Simulation summary

Q: What does HISS give for WRu3Al2 (P4/mmm) (+2% biaxial strain in the (100) plane, other dimensions held) (remark: without LO-TO splitting)?
A: The ω_max(Γ) is 384 cm-1.

Task: estimate the HSE06 result for MoAgZn2 (P4/mmm) (remark: doubtful: it includes the strain energy of another functional's geometry).
Answer: E_form 0.06 eV/atom